{"formula": "CoFeMn₂Ba₂P₄", "sg": "C222", "case": "pressure: 9 GPa", "xc": "r2SCAN", "frequency of the lowest Γ-point optical mode (negative values denote imaginary frequencies) [cm^-1]": 110.9}
{"formula": "Li2SiSSe2", "sg": "Imm2", "xc": "PET-OMat-S (machine-learned potential)", "frequency of the lowest Γ-point optical mode (negative values denote imaginary frequencies) [cm^-1]": 51.46}
{"formula": "SnTiS₂Te₂", "sg": "P3m1", "case": "at the lattice parameters of ZrSnS₂Te₂", "xc": "rVV10", "frequency of the lowest Γ-point optical mode (negative values denote imaginary frequencies) [cm^-1]": 17.67}
{"formula": "SnCd₂GeAs₄", "sg": "I4̄", "xc": "LDA", "frequency of the lowest Γ-point optical mode (negative values denote imaginary frequencies) [cm^-1]": 43.88}
{"formula": "Ga₄InP₂As₃", "sg": "R3m", "xc": "MACE-MPA-0 (machine-learned potential)", "frequency of the lowest Γ-point optical mode (negative values denote imaginary frequencies) [cm^-1]": 39.69}
{"formula": "YVS4", "sg": "P-1", "case": "at 3 GPa", "xc": "rVV10", "frequency of the lowest Γ-point optical mode (negative values denote imaginary frequencies) [cm^-1]": 82.84}
{"formula": "Ti3Ru3C2N4", "sg": "P3m1", "xc": "PBEsol", "frequency of the lowest Γ-point optical mode (negative values denote imaginary frequencies) [cm^-1]": -57.16}
{"formula": "BaLaPd2Ga2", "sg": "P-3m1", "xc": "PBEsol", "frequency of the lowest Γ-point optical mode (negative values denote imaginary frequencies) [cm^-1]": 59.10}